DFT results

With r2SCAN meta-GGA, we obtain for the (100) surface of Sm(IO3)3 in P21/c (remark: 4f levels left out) an ionization potential (IP) of 7.5 eV. Calculations on Fe30Pd23 in R-3 with r2SCAN meta-GGA yield a heat of formation of 0.0 eV per atom. Calculations on In3Rh2Sc3 in #189 with r2SCAN meta-GGA yield a cell volume per atom of 20 A^3/atom. Calculations on Zn3CdSe4 in #121 with r²SCAN+rVV10 yield a cell volume per atom of 24 A^3/atom. With r2SCAN meta-GGA, we obtain for the (010) facet of CoCuS4 in #14 an adsorption energy E_ads of H at the r2SCAN level of 0.18 eV, an adsorption energy E_ads of S at the r2SCAN level of 0.68 eV and an E_ads(H) − E_ads(S) (r2SCAN) of -0.50 eV. With r²SCAN+rVV10, we obtain for a neutral Cd monovacancy (V_Cd) in CdHg2MgS4 in #121 a vacancy-induced change in total magnetic moment of 0.00 μB. Calculations on the (116) facet of Sn2BeMgP4 in #82 with r²SCAN+rVV10 (remark: may be polar) yield a surface energy σ of 1.1 J m-2. With r2SCAN meta-GGA, we obtain for the (001) facet of PdYTm in #62 a r2SCAN-calculated energy of nondissociative adsorption of CH4 of -0.19 eV. Calculations on Mn8Ge in #69 with r2SCAN meta-GGA yield a minimum anti-site pair energy of 0.25 eV. With DD-RSH-CAM with spin-orbit coupling, we obtain for alpha-cristobalite GeO2 in P41212 a calculated band-gap energy of 8.2 eV. When GeO2 (amorphous) is measured, the optical gap is 5.63 eV. Calculations on SnLa3Te2 in #15 with r²SCAN+rVV10 yield an elongation of the Wulff shape of 1, a Wulff shape flatness of 1.002, a Wulff-shape surface energy Σγ_hkl A_hkl/ΣA_hkl of 0.66 J m-2 and a ΔE_f (5 nm particle) of -1.395 eV per atom. With r2SCAN meta-GGA, we obtain for Cd2Rb2O3 in #14 a total magnetic moment per atom of 0.0 μ_B/atom.